With r²SCAN+D3(BJ), we obtain for Cl at the S position (Cl(S)) (next to 3 Mo) in TiMoS4 (#187) (with 6.25% chlorine) a near-Fermi-level density of states (DOS, window half-width ≈ 0.4 eV) of 0.231 states/eV per atom.